Calculations on a (0 1 0) slab of GaCu2Y2 (C2/c) (5.4 Å thick film) with DFT (PBEsol) yield a DOS within ~0.2 eV of EF of 0.968 states/eV per atom.
Calculations on a (11-20) slab of GdBaO2 (R-3m) (3.5 Å thick film) with DFT (PBEsol) yield a net spin moment of 1.9 μB/atom.